Simulation summary

We ran DFT-r2SCAN on monoclinic SrCaAl intermetallic (C2/m) and found that its electronic DOS g(EF) is 0.56 per eV per atom and its bare Sommerfeld coefficient is 3.99 mJ/(mol K²).

When tetragonal Sr4Mg intermetallic (I4/m) is calculated with DFT-r2SCAN, the electronic DOS g(EF) is 1.06 per eV per atom and the bare Sommerfeld coefficient is 12.45 mJ/(mol K²).

When tetragonal ordered Ba2Mg0.5Cd0.5 (P4/mmm) is calculated with DFT-r2SCAN, the electronic DOS g(EF) is 0.85 per eV per atom and the bare Sommerfeld coefficient is 6.03 mJ/(mol K²).

When Y4CN (Imma) is calculated with DFT-r2SCAN, the electronic DOS g(EF) is 0.52 per eV per atom and the bare Sommerfeld coefficient is 7.38 mJ/(mol K²).